wurtzite GaN (P63mc), As on N's site next to Ge on Ga's site, charge +1, atom: As with 1 Ge at 2.24 Å and 3 Ga at 2.27 to 2.28 Å, part of the defect
functional: HSE06 ΔSCF on r2SCAN geometries
remark: such values missed their lab check
core-level As 3d binding-energy shift (relative to As on Ga's site at charge +2): -4.28 eV

CuAu-I ordered InGaAs2, Te-on-As substitution (Te_As), In and Ga in alternate (001) planes (the real alloy is mostly random), charge +1, atom: As with 2 Ga at 2.48 Å and 2 In at 2.61 to 2.64 Å, 4.2 Å from the defect
functional: r2SCAN ΔSCF
remark: such values missed their lab check; one k-point can split like atoms by about 0.3 eV
core-level As 3d binding-energy shift (relative to the perfect crystal): 0.26 eV
initial-state part of the As 3d shift (relative to the perfect crystal): 0.26 eV
final-state (screening) part of the As 3d shift (relative to the perfect crystal): 0.00 eV

cubic BAs (F-43m), Si–As complex (Si_B–As_B), charge -1, atom: As with 4 As at 2.38 to 2.72 Å and 1 Si at 2.52 Å, part of the defect
functional: PBEsol ΔSCF on r2SCAN geometries
remark: such values missed their lab check; one k-point can split like atoms by about 0.3 eV
core-level As 3d binding-energy shift (relative to the perfect crystal): -1.31 eV

GaAs, Re-on-Ga substitution (Re_Ga), charge 0, atom: As with 1 Re at 2.40 Å and 3 Ga at 2.48 Å, 2.4 Å from the defect
functional: HSE06 ΔSCF on r2SCAN geometries
remark: such values missed their lab check; one k-point can split like atoms by about 0.3 eV
core-level As 3d binding-energy shift (relative to the perfect crystal): -0.09 eV

argutite (GeO2), Si–As complex (Si_Ge–As_Ge), charge -1, atom: As with 6 O at 2.02 to 2.05 Å, part of the defect
functional: HSE06 ΔSCF on r2SCAN geometries
remark: such values missed their lab check
core-level As 3d binding-energy shift (relative to As on Ge's site at charge +1): -2.77 eV

overlayer of Al2O3 on (001)-oriented In0.5Ga0.5As terminated by arsenic atoms, As atom (bonded to 1 Ga at 2.48 Å, 1 In at 2.69 Å and 1 Al at 2.73 Å; 2.3 Å from the defect's centre; 0.8 Å into the In0.5Ga0.5As from the interface) at an As dangling bond (backed by one Al, one Ga and one In) with added OH (charge -1; spin moment 1 μB; 0.1 Å into the In0.5Ga0.5As from the interface) in a stack
functional: PBEsol ΔSCF on HSE06 geometries
remark: atoms' shifts narrowly missed their lab check; one small model of the interface; the alloy is an ordered stand-in; the mean of any spin-split line; the passivant doesn't stay bonded at the defect; the defect has rebonded away from its first site
core-level As 3d binding-energy shift (relative to the same atom without the defect): -0.94 eV

4H-SiC (P63mc), As on Si's site next to Be on Si's site, 4H polytype, charge -1, on the Si site with 4 C at 1.89 to 1.90 Å, atom: As with 4 C at 1.88 to 1.95 Å, part of the defect
functional: PBEsol ΔSCF on r2SCAN geometries
remark: such values missed their lab check
core-level As 3d binding-energy shift (relative to As on Si's site at charge +1): -0.93 eV

AlAs, H–Be complex (H_i–Be_Al), charge 0, atom: As with 1 H at 1.53 Å and 3 Al at 2.47 Å, 1.5 Å from the defect
functional: PBEsol ΔSCF on r2SCAN geometries
remark: such values missed their lab check; one k-point can split like atoms by about 0.3 eV
core-level As 3d binding-energy shift (relative to the perfect crystal): 0.61 eV

pseudomorphic Al0.25Ga0.75As on GaAs(001), As atom (bonded to 1 Al at 2.43 Å and 3 Ga at 2.45 to 2.48 Å; 4.1 Å from the defect's centre; 4.9 Å into the Al0.25Ga0.75As from the interface) at Ga on As's site (charge -1; spin moment 1 μB; 4.9 Å into the Al0.25Ga0.75As from the interface) in a stack
functional: PBEsol ΔSCF on HSE06 geometries
remark: atoms' shifts narrowly missed their lab check; one small model of the interface; the alloy is an ordered stand-in; the mean of any spin-split line; not converged with the cell's size; includes this model's interface dipole
core-level As 3d binding-energy shift (relative to the mean line inside the GaAs without the defect): -0.35 eV